Simulation summary

Formula  System  Functional  Remark  ΔE(∞), reactants and products each at infinite separation [eV]
dangling bond on an Al atom bonded to three N, near Si3N4/polar-Al0.25Ga0.75N interfaces  0.7 Å into the Al0.25Ga0.75N from interface 1, the metal face, (0001), of Al0.25Ga0.75N against Si3N4, total charge 0, reaction: Al-H + HF → Al-F + H2  DFT-HSE06  one path at one site in one model; not checked against measurements  -1.71
threefold-coordinated Ga atom with one dangling bond and three As neighbours, near the interface between Al2O3 and In0.5Ga0.5As(110)  1.2 Å into the In0.5Ga0.5As from interface 1, the upper (110) face of In0.5Ga0.5As against Al2O3, total charge 0, reaction: Ga• + H2 → Ga-H + H  RPBE  one path at one site in one model; not checked against measurements  1.93
Ge•(Si₂Ge) dangling bond near the relaxed Si0.75Ge0.25(001)/SiO2 boundary  0.9 Å into the Si0.75Ge0.25 from interface 1, total charge 0, reaction: Ge• + HF → Ge-F + H  LC-ωPBE  one path at one site in one model; not checked against measurements  0.92
C_2O≡Si• near the interface of SiO2 on 3C-SiC(001)  0.8 Å into the 3C-SiC from interface 1, total charge 0, reaction: Si• + HF → Si-F + H  DFT-HSE06  one path at one site in one model; not checked against measurements  0.51